Calculated properties

With r2SCAN with spin–orbit coupling, we obtain for orthorhombic Cu3NbTe2S2 [Cmm2, orthorhombic] a valence-band spin splitting of 7 meV, a linear-in-k valence-band spin-splitting parameter of 0.23 eV Å, an energy separation of the spin-split conduction bands of 0.00 meV and a conduction-band spin-splitting coefficient α of 0.07 eV Å.
With r2SCAN, we obtain for tetragonal La2Ni4AlGe3 [P-4m2, tetragonal] a spectral extent of optical hyperbolicity of 0.00 eV and an interband ε_2 averaged over 800–2500 nm of 29.
With r2SCAN, we obtain for cubic ZrNiRuGa [F-43m, cubic] a shortest Ni–Ga bond length of 2.68 Å, a shortest Zr–Ni bond length of 2.68 Å and a shortest Zr–Ru bond length of 2.68 Å.
Calculations on monoclinic CuV5O12 [C2, monoclinic] with r2SCAN+U yield a shortest V–O bond length of 1.64 Å and a shortest Cu–O bond length of 1.99 Å.